| Compound | Case | Theory | Remark | Barrier to permeation (highest point of the easiest path through the glass, relative to the free gas) [eV] | Barrier to diffusion (highest point of the easiest path through the glass, relative to the lowest site) [eV] |
|---|---|---|---|---|---|
| a-SiO<sub>2</sub> | one NO molecule, at one supercell's bottleneck, ringed by 7 Si and 7 O atoms and centred 2.07 Å from the nearest atom of the empty host, with a closest N–O contact of 2.58 Å | PBE0-D3(BJ) on r2SCAN+rVV10 geometries | not checked against measurements; a learned potential made the glass; the search can miss sites where the gas takes an electron or reacts | 0.68 | 0.94 |